We ran r²SCAN on the R3m phase of InGaZnO4 with tantalum impurities occupying 4% of the indium lattice sites (4.9×10²⁰ per cm³) (crystal with Ga and Zn in separate layers, periodic array of neutral dopants, at the undoped r2SCAN lattice, no spin-orbit coupling) (remark: not checked against measurements) and found that its centroid of the Ta d resonance in the conduction band with respect to the VBM is 3.47 eV, its Ta d-band minimum in the conduction band (relative to E_V) is 3.27 eV, its upper edge of the tantalum d resonance in the conduction band with respect to the valence-band maximum is 3.69 eV, its proportion of states occupied in the conduction-band Ta d level is 0.0 % and its fraction of the conduction-band Ta d level localized on Ta is 54 %.